Computed values

Ir(001) on Cu2O(111) (cuprite structure) | r2SCAN+rVV10 | interfacial separation: 1.76 Å
Cmcm SrSn(111) on I4/mmm Bi2O2Se(101) | r2SCAN+rVV10 (remark: this method failed a lab check: work of separation) | W$_{sep}$: 1.03 J/m^2
SrFI on GeH | r2SCAN+rVV10 | interlayer binding energy: 6.74 meV Å⁻² | interlayer spacing: 2.89 Å | interface dipole energy: -0.0354 eV
Pd$_2$Si(11-21) (P-62m) with a Pd$_2$Ge(11-21) (P-62m) overlayer | r2SCAN+rVV10 | W$_{sep}$: 3.12 J/m^2 | shortest interfacial contact distance: 2.39 Å | work function difference (Pd$_2$Ge minus Pd$_2$Si): -0.148 eV
PrPd2As2 (I4/mmm, tetragonal) | r2SCAN (remark: the crystal is unstable) | energy released on reaction with solid magnesium: 1.43 eV per Mg atom
Ir(111) on Sc2O3(110) (bixbyite structure) | r2SCAN+rVV10 with HSE06 band edges | Schottky barrier height for electrons: 2.74 eV
CaZrO$_3$(100) (Pnma) grown on MgAl$_2$C$_2$(10-11) (P-3m1) | r2SCAN+rVV10 with HSE06 band edges | barrier height for holes going from CaZrO$_3$ to MgAl$_2$C$_2$: -3.61 eV | barrier height for electrons going from MgAl$_2$C$_2$ to CaZrO$_3$: -0.498 eV
Pd$_2$Si(11-21) (P-62m)/CdSe(110) (F-43m) contact | r2SCAN+rVV10 with HSE06 band edges (remark: this method failed a lab check: a barrier's change between two metals on one substrate) | Schottky barrier height for electrons: 0.0400 eV | Schottky barrier height for holes: 1.35 eV
Fm-3m LaSe(100) on Fm-3m Mg2Sn(111) | r2SCAN+rVV10 (remark: this method failed a lab check: work of separation) | W$_{sep}$: 0.876 J/m^2
Pb$_3$Ni/a-HfO$_2$ interface | r2SCAN (remark: a learned potential made the glass; this method failed a lab check: effective work function on HfO₂) | effective work function (EWF): 4.22 eV
Zr2CuGa3 (Cm) | r2SCAN | energy released on reaction with solid magnesium: 0.23 eV per Mg atom | first-step magnesium uptake by weight of starting material: 3.6 %
Bi$_2$GeTe$_4$(0001) (R-3m) with a Si$_3$N$_4$(10-10) (P6$_3$/m) overlayer | r2SCAN+rVV10 | W$_{sep}$: 0.710 J/m^2 | shortest interfacial contact distance: 2.19 Å | interface dipole potential: 0.697 eV
Si(110)/Ni$_3$Ge interface | r2SCAN with HSE06 band edges | Schottky barrier height for electrons: 0.591 eV | Schottky barrier height for holes: 0.528 eV
WN(0001) (P-6m2)/CuGaSe$_2$(103) (I-42d) contact | r2SCAN+rVV10 with HSE06 band edges (remark: this method failed a lab check: a barrier's change between two metals on one substrate) | Schottky barrier height for electrons: 0.858 eV | Schottky barrier height for holes: 0.506 eV
AgTaO$_3$/Ba$_{0.5}$Pb$_{0.5}$TiO$_3$ heterostructure, coherently strained to (001)-oriented Ba$_{0.5}$Pb$_{0.5}$TiO$_3$ | a dielectric-dependent hybrid with spin–orbit coupling | barrier height for holes going from AgTaO$_3$ to Ba$_{0.5}$Pb$_{0.5}$TiO$_3$: -0.384 eV | computed E$_g$(AgTaO$_3$): 3.28 eV | computed E$_g$(Ba$_{0.5}$Pb$_{0.5}$TiO$_3$): 2.55 eV
RbSmO$_2$(0001) (R-3m) grown on TaBO$_4$(100) (I4$_1$/amd) | r2SCAN+rVV10 with HSE06 band edges (remark: 4f levels left out) | barrier height for holes going from RbSmO$_2$ to TaBO$_4$: 4.02 eV | barrier height for electrons going from TaBO$_4$ to RbSmO$_2$: 3.61 eV